Computed values

When BaLaAl2O6 (P4/mmm) is calculated with MS-B86bl (remark: doubtful: it includes the strain energy of another functional's geometry), the E_f is -2.83 eV/atom.